When monoclinic Ba₃Ir₂Sn₄ intermetallic (C2/m, no. 12) is calculated with DFT-r2SCAN, the real dielectric function ε_1(633 nm) is 3.5 and the ε″(633 nm) is 13.